crystal; symmetry; theory; result
InBSb2; P-4m2; WC; density of states within about 0.2 eV of the Fermi energy 0.136 states/eV per atom
Mg2AsN3; Cmc2_1; PBEsol; "lowest optical phonon frequency at Γ (imaginary shown as negative) 181.3 cm^-1; orientationally averaged electronic relative permittivity ε_r,∞ 4.812; mean phonon thermal conductivity κ_ph at a temperature of 300 K 37.88 W/m-K; directionally averaged lattice thermal conductivity at 300 K without isotope scattering 38.97 W/m-K; static refractive index n(0) averaged over directions 2.194"